compound  system  functional  remark  result
Pt(111) with one Pt atom 4.6 Å below the surface replaced by N  N moves off-site on relaxation  RPBE on rescaled rev-vdW-DF2 geometries  the same calculation in rev-vdW-DF2 missed its lab check on pure metals  substitution energy (N taken from gaseous NH3 minus 3/2 H2, Pt returned to solid Pt) 3.44 eV
Mo(110) with one Mo atom 4.4 Å below the surface replaced by Hf  -  rev-vdW-DF2  this method missed its lab check on pure metals  substitution energy (Hf taken from solid Hf, Mo returned to solid Mo) -0.50 eV
single Pd-for-Al substitution in the terminating Al plane of RuAl(100)  -  r2SCAN+rVV10 on rescaled rev-vdW-DF2 geometries  the same calculation in rev-vdW-DF2 missed its lab check on pure metals  substitution energy (Pd taken from solid Pd, Al returned to solid Al) 1.50 eV; segregation energy (from the like site 5.8 Å deep, negative if this site is favored) -1.00 eV
Br_Al in Al3Ti(110) (Al termination, depth 1.1 Å)  Br moves off-site on relaxation  RPBE on rescaled rev-vdW-DF2 geometries  the same calculation in rev-vdW-DF2 missed its lab check on pure metals  substitution energy (Br taken from gaseous HBr minus ½ H2, Al returned to solid Al) 1.02 eV; segregation energy (from the like site 4.0 Å deep, negative if this site is favored) -1.37 eV